GW (G0W0 from r2SCAN) gives SiAsH in R-3 (start: r²SCAN) a computed band gap of 3.22 eV.
HSE06 predicts that scandium oxyiodide in Pmmn has a computed band gap of 3.14 eV.
r2SCAN gives Mn2OTe in P4/mmm a computed band gap of 0.32 eV.
HSE06 gives YErN2 in R-3m (remark: 4f levels left out) a computed band gap of 1.00 eV.